First-principles data

Compound; Space group; Case; Functional; Remark; Energy of substitution [eV]
Si₃Y; I4/mmm; Y-site Ru (17-fold site), on 1 of 8 sublattice sites; r²SCAN; doubtful; 2.41